First-principles data

4H-silicon carbide, interstitial Pt diffusion, path: the lowest for long-range travel within one plane, charge 0 by DFT (PBEsol) (remark: not checked against measurements) => lowest principal value of the elastic dipole difference, saddle point minus orientation-averaged ground state (positive = expansive) -9.0 eV, middle eigenvalue of ΔP = P_saddle − ⟨P_ground state⟩, with ⟨ ⟩ the average over orientations (positive for lattice expansion) 2.6 eV, largest principal value of the saddle-point elastic dipole tensor relative to the orientationally averaged ground-state dipole tensor (positive for lattice expansion) 11.8 eV
polar orthorhombic hafnium oxide (space group Pca2_1), interstitial Ar diffusion, path: the lowest for long-range travel along one line, charge 0 by DFT (PBEsol) (remark: not checked against measurements) => lowest principal value of the elastic dipole difference, saddle point minus orientation-averaged ground state (positive = expansive) -13.5 eV, middle eigenvalue of ΔP = P_saddle − ⟨P_ground state⟩, with ⟨ ⟩ the average over orientations (positive for lattice expansion) 4.6 eV, largest principal value of the saddle-point elastic dipole tensor relative to the orientationally averaged ground-state dipole tensor (positive for lattice expansion) 4.8 eV
silicon, interstitial Br diffusion, path: the lowest for long-range travel, charge +1 by r2SCAN meta-GGA (remark: a change of spin could lower the barrier; a rival form or path lies close; this method missed its lab check) => lowest principal value of the elastic dipole difference, saddle point minus orientation-averaged ground state (positive = expansive) -4.8 eV, middle eigenvalue of ΔP = P_saddle − ⟨P_ground state⟩, with ⟨ ⟩ the average over orientations (positive for lattice expansion) 2.8 eV, largest principal value of the saddle-point elastic dipole tensor relative to the orientationally averaged ground-state dipole tensor (positive for lattice expansion) 7.8 eV
bromellite (beryllium oxide), interstitial As diffusion, path: the lowest for long-range travel, charge -1 by r2SCAN meta-GGA (remark: a rival form or path lies close; not checked against measurements) => lowest principal value of the elastic dipole difference, saddle point minus orientation-averaged ground state (positive = expansive) -10.9 eV, middle eigenvalue of ΔP = P_saddle − ⟨P_ground state⟩, with ⟨ ⟩ the average over orientations (positive for lattice expansion) 0.4 eV, largest principal value of the saddle-point elastic dipole tensor relative to the orientationally averaged ground-state dipole tensor (positive for lattice expansion) 15.0 eV
niobium, Ag–vacancy pair moving on the Nb sublattice, path: the lowest for long-range travel by RPBE (remark: a rival form or path lies close; the same calculation in PBEsol missed its lab check) => lowest principal value of the elastic dipole difference, saddle point minus orientation-averaged ground state (positive = expansive) -4.6 eV, middle eigenvalue of ΔP = P_saddle − ⟨P_ground state⟩, with ⟨ ⟩ the average over orientations (positive for lattice expansion) 4.1 eV, largest principal value of the saddle-point elastic dipole tensor relative to the orientationally averaged ground-state dipole tensor (positive for lattice expansion) 4.1 eV
anatase (titanium dioxide), interstitial Na diffusion, path: the lowest for long-range travel, charge +1 by HSE06 hybrid DFT (remark: not checked against measurements) => lowest principal value of the elastic dipole difference, saddle point minus orientation-averaged ground state (positive = expansive) -7.1 eV, middle eigenvalue of ΔP = P_saddle − ⟨P_ground state⟩, with ⟨ ⟩ the average over orientations (positive for lattice expansion) 5.3 eV, largest principal value of the saddle-point elastic dipole tensor relative to the orientationally averaged ground-state dipole tensor (positive for lattice expansion) 10.1 eV
theta-TaN (space group P-6m2), Ga migration by the vacancy mechanism, path: the lowest for long-range travel within one plane, on Ta's site, paired with a vacancy of Ta by r2SCAN meta-GGA (remark: a rival form or path lies close; not checked against measurements) => lowest principal value of the elastic dipole difference, saddle point minus orientation-averaged ground state (positive = expansive) 3.9 eV, middle eigenvalue of ΔP = P_saddle − ⟨P_ground state⟩, with ⟨ ⟩ the average over orientations (positive for lattice expansion) 10.6 eV, largest principal value of the saddle-point elastic dipole tensor relative to the orientationally averaged ground-state dipole tensor (positive for lattice expansion) 13.5 eV
ruthenium, interstitial H diffusion, path: the lowest for long-range travel along one line by r2SCAN meta-GGA (remark: the same calculation in PBEsol missed its lab check) => lowest principal value of the elastic dipole difference, saddle point minus orientation-averaged ground state (positive = expansive) -0.8 eV, middle eigenvalue of ΔP = P_saddle − ⟨P_ground state⟩, with ⟨ ⟩ the average over orientations (positive for lattice expansion) 3.6 eV, largest principal value of the saddle-point elastic dipole tensor relative to the orientationally averaged ground-state dipole tensor (positive for lattice expansion) 3.6 eV